NiCu4Al2 [R3m], +0.75% biaxial strain in the (0001) plane / DFT-PBE / a 2.703 Å / c-axis lattice parameter 42.72 Å / calculated density 6.762 g/cm^3 / mean distance to the closest neighbouring atom 2.542 Å / minimum first-shell distance around Ni 2.457 Å / longest Ni bond length in the first coordination shell 2.703 Å
Cu4 Mg1 O5 [R3m] / MACE-MPA-0 (machine-learned potential) / incompressibility 128 GPa
C2 Hf3 Mo1 N2 [P4mm] / SCAN / average DOS within approximately ±0.2 eV of the Fermi level 0.393 states/eV per atom
Co2 Fe2 Ge2 Nd1 [Pnnm] / DFT-PBE / volume 15.1 Å³ per atom
Ge7 Si1 [Amm2], applied [100]–[010] shear of +1.2% / Tersoff (force field) / elastic strain energy 0.458 meV atom⁻¹ / τ_shear 0.548 GPa
C1 Fe1 O2 Sr1 [P4/mmm], [001] axis strained uniaxially by +1.5% / DFT (LDA) / average DOS within approximately ±0.2 eV of the Fermi level 0.435 states/eV per atom / spin polarisation in the vicinity of the Fermi level -12.04 % / maximum local spin moment 1.900 Bohr magnetons
Sc3GaAl2N6 [Cm] / DFT-PBEsol / formation energy -1.46 eV per atom
Ge1 O4 Si1 [C2221], (010) in-plane biaxial strain of +1% / DFT-PBEsol (remark: without LO-TO splitting) / highest-frequency Γ mode without LO–TO splitting 1093 cm⁻¹
SnGe [I212121], -2.4% biaxial strain in the (001) plane / DFT-PBEsol / volume 27.7 Å³ per atom
YSb [P63/mmc] / DFT (LDA) (remark: doubtful: it includes the strain energy of another functional's geometry) / relative energy (rocksalt phase = 0) 87.33 meV atom⁻¹
InAlPSb [P3m1] / DFT-PBE / lowest q = 0 optical phonon frequency ν_opt (minus sign if imaginary) 46.32 cm⁻¹
Ti2PtPdSi4 [Pm], at 10 GPa / DFT-PBE / volume 14.0 Å³ per atom